{"formula": "Al₃Co", "sg": "No. 63", "xc": "r²SCAN", "density of states N(E) averaged over approximately E_F ± 0.4 eV [states/eV per atom]": 0.284}
{"formula": "TaCoNiSi3", "sg": "R3m", "case": "Mn substituting for Co, 1 in 4", "xc": "GGA-PBEsol", "substitution energy [eV]": 0.8}
{"formula": "Zn₂Cd₄S₃Te₃", "sg": "No. 8", "xc": "GGA-PBEsol", "mean atomic volume [Å^3/atom]": 27}
{"formula": "Au₃NiAs₈", "sg": "No. 148", "xc": "SCAN+rVV10", "density of states N(E) averaged over approximately E_F ± 0.4 eV [states/eV per atom]": 0.401}
{"formula": "D0c AlPt₃", "case": "Si-for-Al substitution (Si_Al), 1 in every 8 substituted", "xc": "GGA-PBEsol", "density of states N(E) averaged over approximately E_F ± 0.4 eV [states/eV per atom]": 0.478}
{"formula": "NbTaSc₂O₈", "sg": "No. 71", "xc": "MS-PBEl", "average electron effective mass [m₀]": 0.97}
{"formula": "RhFe₇Mn₄Si₄", "sg": "No. 215", "xc": "GGA-PBEsol", "calculated band gap [eV]": 0.0}
{"formula": "hexagonal delafossite CuScO₂", "case": "Si-for-O substitution (Si_O), 1 in every 16 substituted", "xc": "HSE", "remark": "doubtful: it includes the strain energy of another functional's geometry", "substitution energy [eV]": 8.2}
{"formula": "KCsSiF₂Br₂Cl₂", "sg": "No. 22", "xc": "r²SCAN", "mixing enthalpy with respect to Fmmm Cs₂SiF₂Br₂Cl₂ and Fmmm K₂SiF₂Br₂Cl₂ [meV/atom]": 13.95}
{"formula": "NiIrSr₂O₆", "sg": "No. 87", "xc": "LDA", "density of states N(E) averaged over approximately E_F ± 0.2 eV [states/eV per atom]": 0.699, "spin polarization near the Fermi level [%]": 4.93, "largest on-site spin moment [μ_B]": 1.557}
{"formula": "Ba2MgAu3Ge4", "sg": "P-4m2", "case": "Si substituting for Ge (site 1 of 3), 1 in 16", "xc": "r²SCAN", "substitution energy [eV]": 0.2}
{"formula": "PbClI", "sg": "No. 156", "case": "2D sheet, 2-layer", "xc": "r2SCAN+rVV10", "average nearest-neighbor distance [angstrom]": 3.025, "thickness t measured between outermost atomic centres [angstrom]": 9.723, "average interlayer distance d [angstrom]": 6.371}
{"formula": "FeTa₅", "sg": "No. 123", "xc": "mBEEF", "density of states N(E) averaged over approximately E_F ± 0.2 eV [states/eV per atom]": 0.911, "spin polarization near the Fermi level [%]": 6.60, "largest on-site spin moment [μ_B]": 1.621}
{"formula": "MgSbSe₂Br", "sg": "No. 12", "xc": "WC", "directionally averaged hole effective mass (harmonic mean) [m₀]": 1.585}
{"formula": "MoWS₂Te₂", "sg": "No. 160", "case": "Cr-for-Mo substitution (Cr_Mo), 1 in every 4 substituted", "xc": "M06-2X", "remark": "doubtful", "calculated HOMO-LUMO energy gap ΔE_HL [eV]": 0.000, "net spin magnetic moment per cell [μ_B]": 0.500, "largest on-site spin moment [μ_B]": 3.105}
{"formula": "Hf2VS4Te2", "sg": "C2/m", "xc": "r2SCAN+D3(BJ)", "remark": "doubtful: it includes the strain energy of another functional's geometry", "ΔE_f [eV/atom]": -1.3}
{"formula": "Ga₃In₃P₂As₄", "sg": "No. 156", "case": "neutral In vacancy (V_In) (next to 1 As and 3 P), supercell of 48 atoms", "xc": "HSE", "remark": "doubtful: the moment doesn't fit the electron count, so bands are partly filled on this k-mesh", "calculated HOMO-LUMO energy gap ΔE_HL [eV]": 0.000, "net spin magnetic moment per cell [μ_B]": 2, "largest on-site spin moment [μ_B]": 0.341}
{"formula": "SbTeCl", "case": "neutral Sb vacancy (V_Sb) in a sheet, supercell of 36 atoms", "xc": "GGA-PBEsol", "remark": "doubtful: the moment doesn't fit the electron count, so bands are partly filled on this k-mesh", "net spin magnetic moment per cell [μ_B]": 0.500, "largest on-site spin moment [μ_B]": 0.063}
{"formula": "AlYMgGe₂", "sg": "No. 156", "case": "(112̄0) surface plane, 8.5 Å thick layer", "xc": "HISS", "remark": "doubtful: it includes the strain energy of another functional's geometry", "surface energy σ [J/m²]": 1.1}
{"formula": "CuY₃", "sg": "No. 123", "case": "(110) surface plane, 4.9 Å thick layer", "xc": "LDA", "density of states N(E) averaged over approximately E_F ± 0.2 eV [states/eV per atom]": 1.615}
{"formula": "Cd2ZnTe3", "sg": "Cc", "xc": "GGA-PBEsol", "ΔE_f [eV/atom]": -0.4}
{"formula": "TaNbC", "sg": "P3m1", "xc": "GGA-PBEsol", "ΔE_f [eV/atom]": -0.6}
{"formula": "Ag3Te2", "sg": "P-421m", "case": "(001) surface, 5.1 Å film", "xc": "MS-B86bl", "work function Φ [eV]": 4.9}
{"formula": "RuRhCoAl3", "sg": "P3m1", "case": "(11-20) surface, 8.3 Å film", "xc": "HSE", "density of states N(E) averaged over approximately E_F ± 0.2 eV [states/eV per atom]": 0.348}